Computed values

substitutional S on Si sites at the WSi2(110)/TiN(111) interface (tetragonal WSi2, N-terminated TiN), one solute atom per 0.71 nm², matched at 4:9 surface cells, rotated by 0.2°, TiN strained by 1.2% and 0.4% | DFT (r2SCAN) (remark: not checked against measurements; an idealized interface, with no sites tried inside the TiN; the fracture surfaces are metastable) | free-surface segregation energy from a substitutional site in bulk WSi2 (negative if bound) (solute on the WSi2 fracture surface) -4.35 eV